DFT results

Compound, Symmetry, Case, Method, Remark, Result
bare (110)-oriented tungsten surface, -, "C atom (bonded to 3 H and Si; one of 3 alike) of intact adsorbed SiMe3(NMe2), adsorbed at an areal density of 0.88/nm²", RPBE ΔSCF on r2SCAN+rVV10 geometries, "not checked against measurements; the hole is probably overscreened in this small cell; a charge-transfer final state, so the main line may lie higher", "core-level C 1s binding-energy shift (relative to C bonded to 3 H and Si in gaseous SiMe3(NMe2), after adding the adsorbate-free surface's work function) 0.20 eV"
beta-silicon nitride, -, "antisite nitrogen on the silicon sublattice (NSi), global-minimum configuration found for each charge state", r2SCAN meta-GGA, not checked against measurements, relaxation volume (charge 0) -5.4 Å³
near-interfacial oxygen vacancy in the HfO2/Si(001) system, -, "6.6 Å into the amorphous HfO2 from interface 2, the lower (001) face of Si against HfO2, at a site bonded to 3 Hf, Fermi level at the VBM of Si, against O2 molecules", r2SCAN meta-GGA, one site in one model; a lower structure may be missing; not checked against measurements, formation energy (charge +2) 4.50 eV
free-standing monolayer phosphorene, -, -, HSE06 hybrid DFT, -, calculated band gap 1.60 eV
Ta(N(CH3)2)5(NH) adsorbed on N-terminated ε-TaN(10-11), -, -, r2SCAN+rVV10//rev-vdW-DF2, the same calculation in rev-vdW-DF2 missed its lab check, "formation energy (against Ta(s), CH4(g), NH3(g) and H2(g)) 5.39 eV"
"monoclinic (P21/c) Hf0.5Zr0.5O2 with La on 3.12% of the cation sites, Sc on 3.12% of the cation sites and compensating vacancies on 1.56% of the O sites", -, "stress-free, one quasi-random Hf15Zr15LaScO63 cell", GGA-PBEsol, -, mean static permittivity (at fixed strain) 19.8; lowest principal static permittivity (at fixed strain) 16.6; middle principal static permittivity (at fixed strain) 20.8; highest principal static permittivity (at fixed strain) 22.1
a free-standing (001) film of 6 cation layers cut from brookite (Pbca) TiO2, -, "indexed on a 9.2 × 5.4 × 5.1 Å cell, with 2 NH3 taken up on each face per 50 Å² cell", r2SCAN on r2SCAN+rVV10 geometries, not checked against measurements; sensitive to the arrangement of H, magnitude of the difference between its faces' vacuum levels 0.01 eV
amorphous gallium-zinc oxide (1:5 Ga:Zn), -, "Zn atom (neighbours O at 1.86, 1.99, 2.05 and 2.11 Å; nearest metal Zn at 2.82 Å; 3.46 Å from the defect) at an O vacancy holding two H (charge +1; as two H on metals; the missing O was bonded to 2 Ga and 1 Zn; nearest metals Ga at 1.7 Å, Zn at 1.8 Å, Ga at 2.9 Å, Zn at 3.5 Å and Zn at 3.5 Å)", LAK on r2SCAN geometries, a learned potential made the glass; this form is never the stable one in HSE06, net s spin on the atom (in its PAW sphere) 0.000 electrons; net p spin on the atom (in its PAW sphere) 0.000 electrons; net d spin on the atom (in its PAW sphere) 0.007 electrons
amorphous InGaZnO4, -, "Zn atom (bonded to 4 O at 1.93 to 2.01 Å), quenched sample no. 5, free of defects", r2SCAN with semicore states, such values missed their lab check; a learned potential made the glass, quadrupole coupling C_Q of ⁶⁷Zn -8.9 MHz
monoclinic hafnia, P21/c, "complex formed by lithium in an interstitial position and substitutional nitrogen on the oxygen site (Li_i–N_O), global-minimum configuration found for each charge state", HSE06 hybrid DFT, the pair may not be bound; the supercell may bias an open shell's anisotropy; not checked against measurements, transition level above the valence band top at a hydrostatic volume change of -1.5% (+3/+2) 1.424 eV; transition level above the valence band top at a hydrostatic volume change of +1.5% (+3/+2) 1.428 eV; transition level above the valence band top at -2% biaxial strain in the (001) plane (+3/+2) 1.416 eV; transition level above the valence band top at -1% strain under uniaxial stress along [100] (+3/+2) 1.422 eV; transition level above the valence band top at +1% strain under uniaxial stress along [100] (+3/+2) 1.403 eV
aqueous Si-O bond scission in Si(CH3)(OH)2-OSiH3 (low-k OSG cluster model) by 2 HF, -, "1 M pre-complexed etchant, +3 explicit H2O, associative route, alternative to the lowest route found", ωB97M-V/C-PCM//B3LYP-D4, this method missed its lab check, Gibbs energy barrier at 25 °C (largest rise from the reactants or any minimum reached first) 78.7 kJ/mol
F-terminated m-ZrO2(-111) (18.0 F nm⁻²), -, "reaction Zr* + 4 F* + 3 Si(CH3)3(OCH3)(g) → Zr vacancy + ZrF(OCH3)3(g) + 3 SiF(CH3)3(g) at a top Zr atom (originally bonded to already come out onto the surface, 6.4 Å from its site, and has 6 F), rebuilt surface geometry, in-plane cell area 1.33 nm²", rev-vdW-DF2//r2SCAN+rVV10, "r2SCAN+rVV10 missed its lab check on which materials etch; the surface has many rebuilt forms, and lower ones may exist; the surface is metastable, as it has a lower form", overall reaction energy per atom removed 1.77 eV
fcc Cu Σ7(321)[-111] symmetric tilt GB with Ag solute, -, "Cu-site substitution, solute areal density 4.18 nm⁻²", r2SCAN + Landauer transport, this method missed its lab check on pure metals' clean boundaries; the solute changed the boundary's structure; may not be converged, specific resistance added to the clean boundary's 0.030 fΩ m²; specific resistance 0.186 fΩ m²; mean electron reflection probability 17.6 %; Landauer conductance per area 0.9433 ×10¹⁵ S/m²
rhodium silicide (RhSi), Pnma, rhodium self-interstitial (Rh_i), GGA-PBEsol, the same calculation in r2SCAN missed its lab check on diffusion in compounds; a lower path may exist, "migration barrier (along a) 2.03 eV; activation energy of diffusion, formation plus migration (along a, stoichiometric crystal at 300 °C) 5.13 eV; migration barrier (along c) 2.03 eV; activation energy of diffusion, formation plus migration (along c, stoichiometric crystal at 300 °C) 5.13 eV"
bare Ru(0001), -, "N atom (bonded to H and 2 C, and to Ru of the surface) of intact adsorbed HNMe2, coverage 0.99 per nm²", r2SCAN on r2SCAN+rVV10 geometries, -, "Bader charge of N (ground state) -1.12 e; Bader charge of N (with the core hole, counting its charge) -1.21 e; adsorbate's gain of Bader electrons with the core hole (which overstates the charge transfer) 0.46"
gaseous CF3OO, -, name: trifluoromethylperoxyl radical, ωB97M-V//ωB97X-D3(BJ), -, adiabatic electron affinity 2.41 eV
interstitial H atom in the vicinity of the a-Al2O3/a-In3GaZn2O8 interface, -, "on the a-Al2O3 side, 0.2 Å from interface 2, bonds: 1 O at charge +1, 1 Ga at charge -1", HISS, "one site in one model; a metastable level in HSE06; the H stays a proton, with its electrons on the stack's own atoms; the same calculation in HSE06 missed its lab check", transition level above valence band of amorphous In3GaZn2O8 (0/-1) 2.69 eV
parallel bilayer of H-MoTe2 midway between AbA BcB and AbA CaC stacking, -, "εxx = εyy = -4%, atomic planes listed from the bottom, A/B/C for anions and a/b/c for cations", RPA@PBEsol on r2SCAN+rVV10 geometries, "not checked against measurements; sensitive to the layer spacing, which this method didn't relax", energy relative to AbA BcB stacking 15.75 meV per unit cell
two-atom system of uncharged Ar and Sc in free space, -, putative electronic ground state, scalar-relativistic r2SCAN, -, energy of the next electron configuration found above the lowest (1.6 Å apart) 0.16 eV; energy of the next electron configuration found above the lowest (1.8 Å apart) 0.14 eV; energy of the next electron configuration found above the lowest (2 Å apart) 0.17 eV; energy of the next electron configuration found above the lowest (2.2 Å apart) 0.04 eV; energy of the next electron configuration found above the lowest (2.4 Å apart) 0.01 eV; energy of the next electron configuration found above the lowest (2.6 Å apart) 0.05 eV
alpha-quartz silica, P3221, "complex formed by substitutional carbon on the silicon site and substitutional carbon on the silicon site (CSi–CSi), charge +1, C1 symmetry, local vibrational mode: the highest of 5, mainly a stretch of O-C", r2SCAN meta-GGA, "its lab check passed, but had no case like this", isotope shift of the harmonic wavenumber (¹³C in place of ¹²C at both of the defect's C) -44.5 cm-1; isotope shift of the harmonic wavenumber (¹⁸O in place of ¹⁶O at an O 1.20 Å from the defect's C) -33.4 cm-1
ZrO2 (polar orthorhombic Pca2₁) doped with Ba on 6.25% of the cation sublattice and charge-balanced by vacancies on 3.12% of O sites, -, "(001) film, +2% biaxial strain, Zr30Ba2O62 SQS cell, single domain, axis 1 = long axis, axis 3 ∥ P (fluorite reference)", r2SCAN+rVV10, not checked against measurements, "piezoelectric constant d33,f of a clamped film (along its normal) -8.57 pm/V"
the gas-phase dissociative electron attachment e⁻ + GaMe3(PMe3) → GaMe3⁻ + PMe3, -, -, ωB97M-V//ωB97X-D3(BJ), not checked against measurements, thermochemical threshold energy at 0 K 0.91 eV
two-atom system of uncharged O and P in free space, -, "lowest state found, referenced to the free atoms", scalar-relativistic MP2, not checked against measurements, interaction energy (0.8 Å apart) 67.99 eV; interaction energy (0.9 Å apart) 34.17 eV; interaction energy (1 Å apart) 14.68 eV; interaction energy (1.1 Å apart) 3.794 eV; interaction energy (1.2 Å apart) -2.033 eV; interaction energy (1.3 Å apart) -4.917 eV
amorphous indium gallium zinc oxide with an atomic ratio of In:Ga:Zn = 3:2:1, -, "O atom (bonded to 2 In, 1 Ga and 1 Zn; 3.65 Å from the defect) at interstitial H (charge -1; as a hydroxyl; nearest metals Ga at 2.3 Å, Zn at 2.5 Å, Ga at 2.6 Å, In at 2.8 Å and In at 2.8 Å)", r2SCAN meta-GGA, "such values missed their lab check; a learned potential made the glass; metals trap two of the electrons, and in HSE06 such forms are almost never as stable as charge +1; includes a lasting rearrangement of the glass", quadrupole coupling C_Q of ¹⁷O 3.10 MHz; field-gradient asymmetry η 0.20
hexagonal lanthana, P-3m1, "hydrogen in an interstitial position (H_i), total magnetic moment 1 μB for q = 0 and 0 μB for q = -1, metastable configuration at q = 0", DD-r2SCAN, "one charge is never the lowest (negative U); the host also self-traps holes; from an extrapolated curve; such barriers missed their lab check, and real ones can be far lower", classical capture barrier from the configuration-coordinate curves (hole capture at charge -1) 0.26 eV
trigonal BaSi2, P-3m1, r2SCAN structure, r2SCAN + Boltzmann transport with a constant mean free path, not checked against measurements, "transverse orbital magnetoresistance Δρ/ρ (averaged over three axes, with field times mean free path at 100 T nm) 1.3 %; transverse orbital magnetoresistance Δρ/ρ (averaged over three axes, with field times mean free path at 1000 T nm) 46 %; longitudinal orbital magnetoresistance Δρ/ρ (averaged over three axes, with field times mean free path at 100 T nm) 0.82 %; longitudinal orbital magnetoresistance Δρ/ρ (averaged over three axes, with field times mean free path at 1000 T nm) 25 %"
an isolated pair of neutral Ca atoms, -, "lowest electronic state found, relative to the separate atoms", scalar-relativistic LDA, not checked against measurements, interaction energy (0.5 Å apart) 875.1 eV; interaction energy (0.6 Å apart) 529.3 eV; interaction energy (0.7 Å apart) 331.1 eV; interaction energy (0.8 Å apart) 204.1 eV; interaction energy (0.9 Å apart) 128.9 eV; interaction energy (1 Å apart) 87.66 eV
titanium (Ti), P63/mmc, W impurity, r2SCAN meta-GGA, this method missed its lab check on differences between solutes; this route is in doubt, "equilibrium activation energy of diffusion by vacancies, from its most stable site 2.81 eV"
loss of a neutral I atom from gaseous SI⁻ to give S⁻, -, -, ωB97M-V//ωB97X-D3(BJ), not checked against measurements, dissociation energy at 0 K 2.58 eV
gaseous SnFBr⁺, -, "doublet, cation of: bromofluorotin", ωB97X-D3(BJ), -, zero-point energy 0.064 eV
gas-phase reaction ZnCl(SH) → ZnCl + SH, -, -, a collision-limit estimate on ωB97M(2)//PBE0-D3(BJ), not checked against measurements, log10 of an upper bound on the high-pressure rate constant in s⁻¹ (200 °C) -21.6; log10 of an upper bound on the high-pressure rate constant in s⁻¹ (300 °C) -14.8; log10 of an upper bound on the high-pressure rate constant in s⁻¹ (400 °C) -10.1
IrH(PF3)3* → Ir(PF3)3* + H* on Ir(111), -, -, r2SCAN+rVV10//rev-vdW-DF2, the same calculation in rev-vdW-DF2 missed its lab check, activation barrier from the adsorbed reactant 0.04 eV